Calculated properties

When the initial uptake of HfI4 after the inhibitor trimethoxy(propyl)silane (100 Pa; a layer with a one-molecule gap in each cell wherever it stays) on bare Cu(111) as against amorphous HfO2 with 6.7 × 10¹⁴ OH/cm² (10 Pa precursor partial pressure) is calculated with transition-state theory on optB88-vdW//r2SCAN+rVV10 (no better than guessing on published processes) (remark: r2SCAN+rVV10 missed its lab check on sticking probabilities; first steps on ideal surfaces, not a film's selectivity; one patch of a glass that a learned potential made; this approach missed its lab check on selectivity), the log10 of the uptake selectivity for Cu(111) over HfO2 (ratio of rates) at 150 °C is 0.3.